Computed values

formula & symmetry & method & remark & bulk modulus [GPa] \\
\hline
MnTiSr$_2$O$_6$ & P4/mmm & LDA & not the ground state & 204 \\
MoB4 & Immm & MACE-MPA-0 (machine-learned potential) & - & 273 \\